DFT results

wurtzite MgTe (space group P63mc); DFT (PBEsol); theoretical widest gap near the Fermi level: 2.386 eV; theoretical gap between filled and empty levels: 2.386 eV [experimental value: band gap 3.49 eV (β, wurtzite, direct)]
uranium nitride chloride (space group P4/nmm); HSE06 hybrid DFT (remark: doubtful); theoretical band gap: 0.68 eV